Computed values

With r2SCAN+D3(BJ)-ATM, we obtain for W2Ru2GeSi7 (P4mm) a calculated electronic band gap of 0.00 eV.
With HISS, we obtain for Ca2La4SrBaO10 (I422, no. 97) a calculated direct band gap of 5.169 eV.